With PET-OMAD-S+D3(BJ) (machine-learned potential), we obtain for Be4CdTe5 (space group I-4m2) (remark: without LO-TO splitting) a highest Γ-point phonon frequency of 537 cm-1.

With DFT-r2SCAN, we obtain for the (11-20) surface of AgCuF6 (space group R-3) (5.2-Å-thick slab) an E_vac − E_VBM of 9.33 eV.

With DFT-r2SCAN, we obtain for the point defect Zr_Ta in TaAu5 (space group Amm2) (1-in-6 replacement) a length of lattice vector a of 4.831 angstrom, a unit-cell parameter b of 2.868 angstrom, a lattice parameter c of 15.23 angstrom, an average nearest-neighbor distance at the 12-coordinate dopant site of 2.935 angstrom and a lattice volume change on a per-atom basis of 0.721 %.

With DFT-PBEsol, we obtain for the (10-10) surface of YZrP2 (space group R-3m) (7.7-Å-thick slab) a workfunction of 3.85 eV.

With DFT-HSE06, we obtain for the (010) surface of Li2BrI (space group Cm) (6.5-Å-thick slab) a ⟨dNN⟩ of 2.520 angstrom, an extent of the slab's atomic coordinates along the surface normal of 4.659 angstrom and a min. internuclear distance of 2.422 angstrom.

With WC, we obtain for the point defect Bi_i× in LaSnBi2 (space group P4/mmm) (32-site supercell) a near-Fermi-level density of states (DOS, window half-width ≈ 0.4 eV) of 0.522 states/eV per atom.

With DFT-r2SCAN, we obtain for the point defect Te_P (site 2 of 3) in Al5P3AsSb (space group R3m) (1-in-12 replacement) (remark: doubtful) a cell spin magnetic moment of 0.333 Bohr magnetons and a highest spin moment of any atom of 0.011 Bohr magnetons.

With DFT-r2SCAN, we obtain for the (001) surface of VAlO3 (space group P21/m) (14.0-Å-thick slab) (remark: not the ground state) a magnetic moment per atom of 0.40 μB per atom.